Simulation summary

r²SCAN run on La2ZnScSe5 [Cmc21, No. 36] finished: Se 4p electron count per atom (filled states) = 4.7, occupied Se 4p band centre relative to EF = -4.36 eV
r²SCAN run on Ca2PtTe4O10Cl2 [P-1, No. 2] finished: Pt 5d electron count per atom (filled states) = 8.4, band center ε_5d − E_VBM of occupied Pt states = -1.64 eV, Te 5s electron count per atom (filled states) = 1.4, band center ε_5s − E_VBM of occupied Te states = -9.27 eV, Te 5p electron count per atom (filled states) = 1.9, band center ε_5p − E_VBM of occupied Te states = -5.19 eV
r²SCAN run on dicesium chromate [Pnma, No. 62] finished: Cs 5p electron count per atom (filled states) = 5.9, band center ε_5p − E_VBM of occupied Cs states = -5.98 eV, Cr 3d electron count per atom (filled states) = 3.9, band center ε_3d − E_VBM of occupied Cr states = -3.06 eV, O 2p electron count per atom (filled states) = 4.8, band center ε_2p − E_VBM of occupied O states = -1.51 eV
r²SCAN run on Al2CO [P-4m2] finished: Al 3p electron count per atom (filled states) = 1.2, band center ε_3p − E_VBM of occupied Al states = -5.62 eV, C 2p electron count per atom (filled states) = 4.0, band center ε_2p − E_VBM of occupied C states = -1.90 eV, O 2p electron count per atom (filled states) = 5.1, band center ε_2p − E_VBM of occupied O states = -5.94 eV
r²SCAN run on Ba3CuGa2 [C2/c, No. 15] finished: Ga 4p electron count per atom (filled states) = 3.1, occupied Ga 4p band centre relative to EF = -1.62 eV
r²SCAN run on La4Au3Al [Pmm2] finished: Al 3p electron count per atom (filled states) = 2.1, occupied Al 3p band centre relative to EF = -1.47 eV
r²SCAN run on GaOF [Fddd, No. 70] finished: Ga 4s electron count per atom (filled states) = 0.5, band center ε_4s − E_VBM of occupied Ga states = -6.00 eV, Ga 4p electron count per atom (filled states) = 0.7, band center ε_4p − E_VBM of occupied Ga states = -4.05 eV, O 2p electron count per atom (filled states) = 4.9, band center ε_2p − E_VBM of occupied O states = -2.51 eV
r²SCAN run on LaNi2Cu2 [I4/mmm] finished: La 5d electron count per atom (filled states) = 2.4, occupied La 5d band centre relative to EF = -2.59 eV, La 4f electron count per atom (filled states) = 0.2, occupied La 4f band centre relative to EF = -1.76 eV, Ni 3d electron count per atom (filled states) = 8.9, occupied Ni 3d band centre relative to EF = -1.64 eV
r²SCAN run on YNi2Sb2 [P4/nmm, No. 129] finished: Y 4d electron count per atom (filled states) = 2.2, occupied Y 4d band centre relative to EF = -2.73 eV, Ni 3d electron count per atom (filled states) = 9.0, occupied Ni 3d band centre relative to EF = -2.09 eV, Sb 5s electron count per atom (filled states) = 1.6, occupied Sb 5s band centre relative to EF = -10.33 eV
r²SCAN run on Y12Ni6Pd [Im-3, No. 204] finished: Y 4d electron count per atom (filled states) = 2.1, occupied Y 4d band centre relative to EF = -1.54 eV, Ni 3d electron count per atom (filled states) = 8.9, occupied Ni 3d band centre relative to EF = -2.01 eV, Pd 4d electron count per atom (filled states) = 9.4, occupied Pd 4d band centre relative to EF = -2.66 eV
r2SCAN+rVV10 run on Y3AlTe6 [Cmc21, No. 36] finished: Y 4d electron count per atom (filled states) = 1.8, Al 3p electron count per atom (filled states) = 1.8, Te 5s electron count per atom (filled states) = 1.7, band center ε_5s − E_VBM of occupied Te states = -10.66 eV, Te 5p electron count per atom (filled states) = 4.6, band center ε_5p − E_VBM of occupied Te states = -2.17 eV
r²SCAN run on La4CoIr [Cmmm, No. 65] finished: Ir 5d electron count per atom (filled states) = 8.0, occupied Ir 5d band centre relative to EF = -2.98 eV
r²SCAN run on Sc4TiRu5 [P4/mmm] finished: Sc 3d electron count per atom (filled states) = 1.8, occupied Sc 3d band centre relative to EF = -1.83 eV, Ti 3d electron count per atom (filled states) = 2.7, occupied Ti 3d band centre relative to EF = -2.09 eV, Ru 4d electron count per atom (filled states) = 7.5, occupied Ru 4d band centre relative to EF = -1.82 eV
r²SCAN run on ordered Sr0.75Ca0.25TiO3 [C2, No. 5] finished: Ti 3d electron count per atom (filled states) = 2.0, band center ε_3d − E_VBM of occupied Ti states = -3.24 eV, O 2p electron count per atom (filled states) = 5.1, band center ε_2p − E_VBM of occupied O states = -2.17 eV
r²SCAN run on PbTa3S6 [P63/mcm, No. 193] finished: Pb 6s electron count per atom (filled states) = 1.9, occupied Pb 6s band centre relative to EF = -8.03 eV, Pb 6p electron count per atom (filled states) = 1.4, Ta 5d electron count per atom (filled states) = 3.9, S 3p electron count per atom (filled states) = 4.5, occupied S 3p band centre relative to EF = -3.93 eV
r2SCAN+rVV10 run on C4H10CuN12 [P21/c] finished: H 1s electron count per atom (filled states) = 0.6, band center ε_1s − E_VBM of occupied H states = -6.14 eV
r2SCAN+rVV10 run on C26H10F8 [P-1, No. 2] finished: C 2p electron count per atom (filled states) = 2.6, band center ε_2p − E_VBM of occupied C states = -5.37 eV, H 1s electron count per atom (filled states) = 0.7, band center ε_1s − E_VBM of occupied H states = -6.02 eV, F 2p electron count per atom (filled states) = 5.1, band center ε_2p − E_VBM of occupied F states = -6.86 eV
r²SCAN run on Zr8Cu3Zn [P4/mmm, No. 123] finished: Zr 4d electron count per atom (filled states) = 3.2, occupied Zr 4d band centre relative to EF = -1.69 eV, Cu 3d electron count per atom (filled states) = 9.7, occupied Cu 3d band centre relative to EF = -3.49 eV, Zn 3d electron count per atom (filled states) = 9.9, occupied Zn 3d band centre relative to EF = -7.43 eV
r2SCAN+rVV10 run on Sr5YS6 [C2/m, No. 12] finished: Y 4d electron count per atom (filled states) = 1.9, S 3p electron count per atom (filled states) = 5.3, occupied S 3p band centre relative to EF = -4.49 eV
r²SCAN run on rock-salt LiCl [Fm-3m] finished: Cl 3p electron count per atom (filled states) = 5.8, band center ε_3p − E_VBM of occupied Cl states = -1.26 eV
r²SCAN run on NbRuPtGa [I-4m2, No. 119] finished: Nb 4d electron count per atom (filled states) = 4.1, occupied Nb 4d band centre relative to EF = -3.45 eV, Ru 4d electron count per atom (filled states) = 7.4, occupied Ru 4d band centre relative to EF = -2.64 eV, Pt 5d electron count per atom (filled states) = 8.8, occupied Pt 5d band centre relative to EF = -4.46 eV
r²SCAN run on MnRhSn [P63/mmc, No. 194] finished: Sn 5p electron count per atom (filled states) = 3.0, occupied Sn 5p band centre relative to EF = -3.88 eV
r²SCAN run on ErCoGa5 [P4/mmm, No. 123] finished: Er 5d electron count per atom (filled states) = 2.6, occupied Er 5d band centre relative to EF = -3.11 eV, Co 3d electron count per atom (filled states) = 8.0, occupied Co 3d band centre relative to EF = -1.85 eV, Ga 4s electron count per atom (filled states) = 1.1, occupied Ga 4s band centre relative to EF = -6.68 eV
r²SCAN run on Ca19Ag8N7 [Fm-3m, No. 225] finished: Ag 4d electron count per atom (filled states) = 9.9, occupied Ag 4d band centre relative to EF = -4.67 eV, N 2p electron count per atom (filled states) = 4.9, occupied N 2p band centre relative to EF = -2.19 eV